Formula  Space group  System  Method  Remark  Result
Nb  Im3̄m  O_i at the pure screw dislocation, b = (1/2)⟨111⟩,, slip vector 1/2⟨111⟩, line sense along ⟨111⟩, one defect per 8.5 Å of dislocation length  r2SCAN on PBEsol geometries  this method missed its lab check in other metals  binding energy to the dislocation (positive = attractive) 0.08 eV
4H-SiC  -  C_Si–Al_Si center, 4H polytype, charge -1, on the Si site with 4 C at 1.88 to 1.89 Å, atom: Al with 4 C at 1.97 to 2.01 Å, part of the defect  PBEsol ΔSCF on r2SCAN geometries  such values missed their lab check, which had only other elements  Al 2p core-level binding energy shift relative to substitutional Al on the Si site in charge state -1 0.00 eV
aqueous-phase reaction of H2O with GeH₂(GeH₃)-GeH₃ (Ge cluster model) that breaks the Ge-Ge bond  -  in water alone, 1 additional explicit solvent water, direct route with no adduct  B3LYP-D4/C-PCM  this method missed its lab check; a lower path may exist; ωB97M-V's barriers for Ge and SiGe are far above those from measured etch rates  Gibbs free energy rise ΔG (25 °C, between the two barrier-defining points of ωB97M-V) 195.0 kJ mol⁻¹
pristine ZrN(100)  -  ordered monolayer of the amine C4H11N (R-NH2 → RNH2*, R = butyl), coverage 3.18 molecules nm⁻², 1 per surface cell  rev-vdW-DF2  not checked against measurements  energy change per molecule on reaction of the gas with the uncoated surface (negative if energy is released) -1.31 eV; grafting energy per unit area from the vapour onto the ungrafted surface (negative = favourable) -4.2 eV/nm²; work function of the surface without the monolayer 2.73 eV
bare anatase TiO2(001)  -  recoil ejection of O from the surface, O bonded to 3 Ti atoms of the slab and 0.92 Å lower than the highest atom, initial velocity along the outward normal, 1.28 nm² supercell, T = 0 K  HSE06 on r2SCAN geometries  not checked against measurements  energy to remove a neutral O atom to infinity without relaxation 8.25 eV
reaction Ti(CH3)2Cp2* → Ti(CH3)Cp2* + CH3* on Si/Ti-terminated Ti5Si3(0001)  -  -  harmonic transition-state theory on optB88-vdW//rev-vdW-DF2  the same calculation in rev-vdW-DF2 missed its lab check on barriers; the program warned about an electronic state; an adsorbate's ring lies on the surface, and has nearly left its metal  log10(k_rev/s⁻¹) at 300 °C, per site at unit coverages -20.5
amorphous In-Ga-Zn oxide (In:Ga:Zn = 1:3:2)  -  O atom (of those within 4 Å) whose 1s level changes most at an O vacancy (charge 0)  LAK with a full core hole on r2SCAN geometries  such values missed their lab check; a learned potential made the glass; some sites include a lasting rearrangement of the glass  chemical shift of the O K-edge NEXAFS onset from the same atom's defect-free value, mean across 32 sites -0.20 eV; lowest value over 32 sites of the oxygen K-edge X-ray absorption onset shift, referenced to the same atom without the defect -0.74 eV; O K-edge absorption onset shift relative to the same atom without the defect, maximum over 32 sites 0.36 eV; site-to-site variation in the shift of the oxygen K-edge onset (1σ, 32 sites) 0.34 eV; average defect-induced shift in the oxygen K-edge absorption onset over the 10 sites with 2 Ga and 1 Zn bonded neighbours, each referenced to the same atom without the defect -0.12 eV; average defect-induced shift in the oxygen K-edge absorption onset over the 5 sites with 1 Ga and 3 Zn bonded neighbours, each referenced to the same atom without the defect -0.08 eV
monoclinic HfO2  P21/c  Zr on Hf's site next to interstitial H, charge 0, spin 1/2, about C1 symmetry, nucleus: Hf with 7 O at 2.05 to 2.25 Å, 3.53 Å from the atom with the most spin  HSE  hardly checked against measurements for such a metal; this charge is never the stable one; the isotropic part lacks core polarization  ¹⁷⁷Hf principal hyperfine coupling constant (smallest in magnitude) 10.9 MHz; ¹⁷⁷Hf principal hyperfine coupling constant (middle by magnitude) 11.8 MHz; ¹⁷⁷Hf HFC principal value A_ii (greatest in magnitude) 12.1 MHz
HfN  Fm-3m  Ir migration by the vacancy mechanism, on Hf's site, paired with a vacancy of Hf  RPBE on r2SCAN geometries  the same calculation in r2SCAN missed its lab check  diffusion activation energy at constant vacancy concentration 2.49 eV
polar orthorhombic (Pca21) Hf₀.₅Zr₀.₅O₂ with Tb on 12.5% of the cation sites and compensating vacancies on 3.12% of the O sites  -  zero stress, single Hf₁₄Zr₁₄Tb₄O₆₂ SQS, lowest-energy unconstrained switching path found, 32 f.u. reversed  r2SCAN+rVV10  4f levels left out  transition-state cell volume normalized per cation site 34.18 Å³; calculated bandgap (at the transition state) 3.84 eV
A-type La₂O₃  -  Oᵢ–Hf_La center, charge +2, spin 1/2, about C1 symmetry, nucleus: La with 8 O at 2.34 to 3.14 Å, 4.88 Å from the atom with the most spin  HSE  the isotropic part lacks core polarization  ¹³⁹La A-tensor principal component (smallest in magnitude) 1.42 MHz; lanthanum-139 principal hyperfine constant A_2 (second largest in magnitude) 1.62 MHz; principal ¹³⁹La hyperfine coupling of largest magnitude 14.5 MHz
amorphous SiO2 on amorphous InGaZnO4  -  O atom (bonded to 2 Ga at 1.85 to 1.86 Å and 1 Zn at 2.14 Å; 3.2 Å from the defect's centre; 3.5 Å into the amorphous InGaZnO4 from the interface) at an O vacancy with added S (charge 0; 0.7 Å into the amorphous InGaZnO4 from the interface) in a stack  r2SCAN ΔSCF on HSE06 geometries  atoms' shifts narrowly missed their lab check; one small model of the interface  O 1s XPS peak shift toward higher binding energy from the average position inside the amorphous InGaZnO₄ before the defect is introduced 0.07 eV